Calculated properties

Crystal, Space group, Case, Functional, Remark, Result
antipolar o-HfO2 (Pbca) with 3.12% of cation sites occupied by Gd and 3.12% by Ta, -, "zero external stress, random alloy modelled by one Hf30GdTaO64 SQS", r2SCAN+rVV10, -, average volume per cation 33.02 Å^3
Cl-for-Si substitution at the (131) twin boundary of C54-TiSi2, -, "solute coverage 1.37 nm⁻², axes a < b < c", GGA-PBEsol, not checked against measurements, "segregation energy relative to the equivalent site in bulk TiSi2 (negative if bound), most stable site -0.28 eV"
"cleavage of fluorine from surface-bound SiClF2, with SiClF and F both staying adsorbed, on TaSi2(10-12) terminated by silicon", -, -, harmonic transition-state theory on optB88-vdW//rev-vdW-DF2, the same calculation in rev-vdW-DF2 missed its lab check on barriers; a lower minimum than the products' lies just after the saddle, "lg(k_rev/s⁻¹) at 300 °C, site-normalised, unit coverages 13.0"
amorphous 2:1:2 indium-gallium-zinc oxide, -, "In atom (neighbours O at 2.05, 2.07, 2.13, 2.26, 2.27 and 2.45 Å; nearest metal Ga at 3.07 Å; 3.56 Å from the defect) at an O vacancy holding two H (charge +1; as two H on metals; the missing O was bonded to 3 In and 1 Zn; nearest metals In at 2.0 Å, Zn at 2.1 Å, In at 2.3 Å, In at 2.5 Å and Zn at 3.6 Å)", r²SCAN, a learned potential made the glass; the structure isn't a minimum in HSE06; this form is never the stable one in HSE06, l = 0 component of the spin population in the atom's PAW augmentation sphere -0.002 electrons; p-electron spin moment of the atom within its PAW sphere -0.001 electrons; local d spin magnetization in the PAW sphere 0.001 electrons
lithium tantalate, "R3c, #161", "LiNbO3 structure, sheared on the (0001) plane in the [2-1-10] direction, all other stresses zero", GGA-PBEsol, -, shear force per unit deformed area at 1.4% shear strain 1.29 GPa; shear force per unit deformed area at 3.5% shear strain 3.20 GPa; shear force per unit deformed area at 7% shear strain 6.07 GPa; shear force per unit deformed area at 10.5% shear strain 8.30 GPa; shear force per unit deformed area at 12.2% shear strain 8.96 GPa; shear force per unit deformed area at 14% shear strain 9.23 GPa
bare copper(111), -, "reaction Hf(NMe2)4 → C8H23HfN4* + H* (by C-H scission; Hf(NMe2)4 = tetrakis(dimethylamido)hafnium) at a full inhibitor layer of acetylacetone (enol) (bound by Hacac → C5H7O2* + ½ H2; 2.7 per nm²), less one molecule per cell,, 1.48 nm² surface unit cell, gas-phase pressure of 10 Pa", transition-state theory on r2SCAN+rVV10, "not checked against measurements; assumes that the H is carried off; no path to this product was searched; the inhibitors move aside, over an unknown barrier; with estimated vibrations", "base-10 logarithm of the per-site net rate in s⁻¹ at 150 °C, assuming no competing reactions -5.3; base-10 logarithm of the per-site net rate in s⁻¹ at 250 °C, assuming no competing reactions -5.3; base-10 logarithm of the per-site net rate in s⁻¹ at 350 °C, assuming no competing reactions -5.3"
otherwise H-saturated Ge(001)(2×1), -, "reaction AsH2C(CH3)3(g) → AsHC(CH3)3* + H* (dissociative adsorption) at the two atoms of one dimer (bare Ge and bare Ge), in-plane supercell area 2.56 nm²", r2SCAN+rVV10, -, formed As-Ge bond length in the final state (FS) 2.43 Å; formed H-Ge bond length in the final state (FS) 1.54 Å
the gas-phase dissociative electron attachment e⁻ + InMe(iPr) → In(iPr) + CH3⁻, -, -, B2GP-PLYP-D3(BJ)//ωB97X-D3(BJ), not checked against measurements, reaction threshold energy from thermochemistry at 0 K 1.10 eV
YPtP, "P-6m2, #187", geometry optimized at the r²SCAN level, r2SCAN + Boltzmann transport with a constant mean free path, this method missed its lab check; a component's sign depends on the scattering that is assumed, "ordinary low-field Hall coefficient RH for B ∥ a at 295 K (negative for electrons) -1.03 ×10⁻¹⁰ m³/C; ordinary Hall coefficient R0 in the low-field limit (T = 295 K, H ∥ c, negative for electrons) 11.4 ×10⁻¹⁰ m³/C; directional mean of the ordinary Hall coefficient for ωcτ ≪ 1 at 295 K (RH < 0 for electrons) 3.12 ×10⁻¹⁰ m³/C"
TiN(100) (clean surface), -, "reaction HfCpCl3 → C5H4Cl3Hf* + H* (by C-H scission, with the H going to the surface's N; HfCpCl3 = trichloro(cyclopentadienyl)hafnium), 1.16 nm² surface unit cell, gas-phase pressure of 10 Pa", transition-state theory on rev-vdW-DF2//r2SCAN+rVV10, this method missed its lab check on sticking probabilities; with estimated vibrations, log10 of the forward rate constant from the adsorbed state (s⁻¹) at 250 °C 3.8
a-Al2O3 between two TiN(001) contacts, -, mean line of the regular Ti atoms inside the electrode in a stack, PBEsol on r2SCAN geometries, "one small model of the interface; the stack has a lower, rebuilt form", standard deviation of the initial-state Ti 2p core-level shift across atoms 0.02 eV
borophosphosilicate glass with three B and two P to 14 Si (modelled as Si28B6P4O75), -, "reaction B-O + H2 → B-H + H-O of one molecule with one B-O bond, at one 1.35 Å bond picked for a low transition state, with the attacked B bonded to 3 O, and the leaving O to 1 B and 1 Si at an angle of 134° to the bond, in the product", r2SCAN+rVV10, the glass is a bond-switching model; the attacked bond doesn't fully break, B–O distance (attacked atom to leaving atom) 1.56 Å; separation between the B under attack and the incoming molecule's attacking H 1.22 Å; attacking hydrogen–transferred hydrogen separation 2.20 Å; distance between the leaving-group oxygen and the transferring hydrogen 1.09 Å
a-InGaZnO4 cooled at a rate of 270 × 10¹² K/s, -, "O atom (bonded to 2 Ga and 2 Zn; 3.70 Å from the defect) at an O vacancy holding one H (charge +1; as H on metal; the missing O was bonded to 2 In, 1 Ga and 1 Zn; nearest metals Ga at 1.8 Å, Zn at 2.2 Å, In at 2.6 Å, In at 2.8 Å and Ga at 3.3 Å)", r²SCAN, "not checked against measurements; a learned potential made the glass; without the cell's charged background, about 0.2 eV higher per unit of positive charge; with the core hole its sign may differ", "initial-state O 1s binding energy relative to the average for oxygen in the defect-free film 0.26 eV; ΔEB(O 1s, initial state) with respect to the same site in the defect-free cell -0.13 eV"
Zr5GaSn3, P63/mcm, r2SCAN structure, PBEsol + Boltzmann transport with a constant relaxation time, the same calculation in r2SCAN missed its lab check on Hall coefficients for a constant mean free path; the mean Hall coefficient's sign depends on the scattering that is assumed; may not be converged; so anisotropic that a polycrystal's value can lie far from the mean, "ordinary low-field Hall coefficient RH for B ∥ a at 295 K (negative for electrons) -0.239 ×10⁻¹⁰ m³/C; ordinary Hall coefficient R0 in the low-field limit (T = 295 K, H ∥ c, negative for electrons) 8.00 ×10⁻¹⁰ m³/C; directional mean of the ordinary Hall coefficient for ωcτ ≪ 1 at 295 K (RH < 0 for electrons) 2.51 ×10⁻¹⁰ m³/C"
an extra Ag atom in amorphous WSi2, -, "relaxed from the largest voids, mean over sites", RPBE on r2SCAN geometries, the same calculation in r2SCAN missed its lab check; a learned potential made the glass; other atoms move most in some hops; single hops understate the barrier to diffusion, "single-hop diffusion barrier, easiest hop 1.38 eV; formation energy of the saddle-point configuration of the lowest-barrier hop, with μ_Ag = E(bulk Ag) 2.11 eV"
gas-phase reaction MoCl5(AsH3) → MoCl5 + AsH3, -, -, a collision-limit estimate on r2SCAN-D4//PBE0-D3(BJ), not checked against measurements, "upper-bound log10 k(p→∞) at 200 °C, with k in s⁻¹ 12.6"
surface-hydroxylated m-HfO2(-111) (2.3 OH_t and 2.3 OH_br per nm²), -, "C atom (bonded to 2 H, C and Si) of intact adsorbed Si(nPr)(OMe)3, adsorption density 0.76 nm⁻²", PBEsol ΔSCF on r2SCAN+rVV10 geometries, not checked against measurements, "core-level C 1s binding-energy shift (relative to C bonded to 2 H, C and Si in gaseous Si(nPr)(OMe)3) -0.92 eV"
regular Si-Si bond with added N near the interface of nitrided SiO2 on Si(001), -, "in the silicon, 1.2 Å away from interface 1", HSE06, one site in one model, "total spin magnetic moment (q = -1) 0.00 μ_B; N–Si bond length, the shortest bond of the N atom, in charge state -1 1.702 Å; IAO charge of the N atom, charge state -1 -1.10 e"
bare ruthenium(0001), -, "MoCl5 adsorbed on a full inhibitor layer of acetylacetone (enol) (bound by Hacac → C5H7O2* + ½ H2; 2.5 per nm²), in-plane cell area 1.57 nm²", rev-vdW-DF2//r2SCAN+rVV10, "not checked against measurements; it binds more strongly between the inhibitors; the adsorbed precursor is ionized, so this holds only at about one per cell", "energy of molecular adsorption, with negative values meaning bound -1.52 eV"
monoclinic ZrO2, P21/c, "Al on Zr's site next to interstitial H, charge 0, C1 symmetry", HSE06 at r2SCAN's lattice, -, "H–O bond length at the defect (72-site supercell, single k-point) 0.967 Å; d(H···O) to the closest acceptor faced by the defect H (72-site supercell, 1 k-point) 2.147 Å; average distance between the defect Al and its 3 neighbouring O atoms in a supercell of 72 lattice sites sampled at a single k-point 1.908 Å"
the gas-phase dissociation SnCl2(OEt)⁺ → SnCl2⁺ + OEt, -, -, ωB97M-V//ωB97X-D3(BJ), not checked against measurements; a structure keeps a stray imaginary mode; the ion is at best metastable, D(0 K) 3.01 eV
180° domain boundary on (10-10) in wurtzite Al0.833Sc0.083Y0.083N, -, "zigzag inversion domain boundary (IDB*), single random configuration of 216 sites", PBEsol on r2SCAN+rVV10 geometries, not checked against measurements, wall energy 186 mJ/m²; mean barrier for sideways motion of the flat domain wall by one step 445 mJ/m²
gas-phase dissociative ionization e⁻ + SiHEt2 → SiEt2 + H⁺ + 2 e⁻, -, -, ωB97M-V//ωB97X-D3(BJ), not checked against measurements, reaction threshold energy from thermochemistry at 0 K 16.12 eV
quartz (silica), "P3221, #154", "B–Cu complex (B_Si–Cu_i), charge +1, spin 1/2, about C1 symmetry, nucleus: Cu with 3 O at 1.84 to 2.00 Å and 1 B at 2.53 Å, part of the defect and with the most spin", DD-PBE0 on HSE06 geometries, not checked against measurements, nuclear quadrupole coupling constant e²qQ/h of ⁶³Cu 92.5 MHz
Al3O3N with an amorphous structure, -, "reaction Al-O + H2O → Al-OH + H-O of one molecule with one Al-O bond, one site chosen for a low TS energy: bond length 1.74 Å, Al under attack bound to 3 O and 1 N, departing O bound to 3 Al at 117° and 126° from the bond", transition-state theory on r2SCAN+rVV10, "not checked against measurements; a learned potential made the glass; other bonds change too; includes the molecule's move from another atom, where it may react more easily; the attacked bond doesn't fully break; no tunnelling or back reaction", "log10 prefactor (s⁻¹, incl. ZPE term, 25 °C) 14.4; log10 prefactor (s⁻¹, incl. ZPE term, 400 °C) 13.8; log10 prefactor (s⁻¹, incl. ZPE term, 900 °C) 13.8"
charge-compensated Y/Sc co-doped polar orthorhombic HfO2 (Pca2_1) with Y on 3.12% and Sc on 3.12% of cation sites and vacancies on 1.56% of O sites, -, "zero stress, single Hf30YScO63 SQS, homogeneous polarization switching via the tetragonal phase", LDA, the same calculation in r2SCAN+rVV10 missed its lab check; real films switch at far lower fields, "Ec,int from the path's maximum slope, forward direction 14.7 MV/cm; Ec,int from the path's maximum slope, backward direction 13.7 MV/cm"
fourth transition state in the aqueous cleavage of the Si-O bond of Si(OSiH3)2F-OSiH3 (a cluster model of SiO2) by water (helped by H2PO4⁻), -, "3 further explicit waters, etchant at 1 mol/L, associative path; at this point: Si-O breaks", B3LYP-D4/C-PCM, -, length of the Si–O bond to the leaving group 2.263 Å; magnitude of the unstable-mode frequency 120 cm⁻¹
gas-phase dissociative ionization e⁻ + WO2(NMe2) → WO(NMe2) + O⁺ + 2 e⁻, -, -, PBE0-D3(BJ)//ωB97X-D3(BJ), not checked against measurements, reaction threshold energy from thermochemistry at 0 K 21.18 eV
filled Re3B-type V3PN, -, "crystal structure from r2SCAN, cell edges a, c, b in order of increasing length", HSE06, -, "specific Sharvin conductance, (111) plane 0.604 ×10¹⁵ S/m²"
CuAl, "C2/m, #12", "Al-on-Cu antisite defect (AlCu), Cu 4i site having Al as its 1NN at 2.38 Å, cell setting with β = 125°", LAK + defect scattering theory, not checked against measurements, "average residual resistivity per at.% over crystal directions, dilute limit 2.72 μΩ cm per at.%"
wet chemical oxidation of the In-Sb bond in InSb (cluster model In(OH)2(H2O)-SbH2) by aqueous H2O2, -, "3 additional explicit water molecules, 1 M etchant, stepwise oxidation", LC-ωPBE-D3(BJ)/SMD//B3LYP-D4, "this method missed its lab check; the metal has fewer neighbors than in many solids, so may react far more easily than its film; the metal may hold too few waters; ωB97M-V's barriers on metals are below measured ones", Gibbs free energy of activation ΔG‡ at 25 °C for the greatest climb from the reactants or any previously reached minimum 143.9 kJ/mol; lg(k/s⁻¹) per bond from Eyring theory at 25 °C and c(etchant) = 1 mol/L -12.4
alpha-aluminum oxide, "R-3c, #167", "Ge_i migration, path: the lowest for long-range travel, charge +4", r²SCAN, a rival form or path lies close; not checked against measurements, "migration volume (positive if pressure raises the barrier) 7.3 Å^3; slope of migration energy vs. tensile biaxial strain in the (001) plane -29 meV/%; lowest (signed) strain coefficient of the migration energy among orientations, under uniaxial tension along [100] -68 meV/%; maximum strain derivative of the migration barrier over orientations, uniaxial stress along [100] (tensile strain positive) 20 meV/%"